First-principles data

Formula	Symmetry	System	Method	Remark	Result
CuAgCd	Cmcm, No. 63	-	r²SCAN	-	density of states within about 0.4 eV of the Fermi energy 0.331 states/eV per atom
hexagonal WC	P-6m2	Se substituting for C, under -3% of biaxial strain in the (0001) plane, 1 in 18	PBEsol	-	density of states within about 0.4 eV of the Fermi energy 0.117 states/eV per atom
GeSi5	Imm2, No. 44	(100) surface plane, slab thickness 5.8 Å, H-passivated	PBE	-	electron affinity (EA) 3.17 eV
FeCo3	-	slab model of the (001) surface, film thickness ~8 Å, {111}-oriented with respect to the parent cubic axes	LDA	-	workfunction 5.42 eV
ruthenium monophosphide	Pnma, No. 62	-	PBE	doubtful: it includes the strain energy of another functional's geometry	ΔE_f -0.53 eV/atom
NiCu	Pm-3m	(110) surface, 10.0 Å film	MACE-MPA-0 (machine-learned potential)	-	surface energy γ 1.69 J/m2
ScTaGe2Te2	P4mm	neutral Te interstitial, 24-atom cell, from the pure elements	PBEsol	-	formation enthalpy 6.14 eV
fergusonite yttrium niobate	C2/c, No. 15	-	PBE	doubtful: it includes the strain energy of another functional's geometry	ΔE_f -3.10 eV/atom